Simulation summary

We ran Boltzmann transport at a constant relaxation time (r2SCAN's bands fitted to HSE06's, with spin-orbit coupling) on MgZn2P2 in P-3m1 (temperature: 900, bands: hse06, doping: 21) and found that its S (n-type, 10²¹ cm⁻³, 900 K, constant τ) is -103 uV/K, its m*_cond (n-type, n = 10²¹ cm⁻³, T = 900 K) is 0.32 m_e, its n-type Fermi surface complexity factor N_v*K* (10²¹ cm⁻³, 900 K) is 7.6, its (S²σ)_max for electron doping (CRTA, τ = 10 fs, T = 900 K) is 95.8 μW/(cm K²), its peak thermoelectric power factor (PF) for electrons along the most favorable axis at 900 K with a constant relaxation time of 10 fs is 124.6 μW/(cm K²) and its ratio of the maximum n-type power factor along the best axis to the worst-axis power factor at the same carrier concentration and 900 K is 3.0. When La2SrO4 in Fd-3m (temperature: 900, bands: hse06, doping: 21) is calculated with Boltzmann transport at a constant relaxation time (r2SCAN's bands fitted to HSE06's, with spin-orbit coupling), the S (n-type, 10²¹ cm⁻³, 900 K, constant τ) is -112 uV/K, the m*_cond (n-type, n = 10²¹ cm⁻³, T = 900 K) is 0.80 m_e, the n-type Fermi surface complexity factor N_v*K* (10²¹ cm⁻³, 900 K) is 2.2, the (S²σ)_max for electron doping (CRTA, τ = 10 fs, T = 900 K) is 43.7 μW/(cm K²), the peak thermoelectric power factor (PF) for electrons along the most favorable axis at 900 K with a constant relaxation time of 10 fs is 43.7 μW/(cm K²) and the ratio of the maximum n-type power factor along the best axis to the worst-axis power factor at the same carrier concentration and 900 K is 1.0.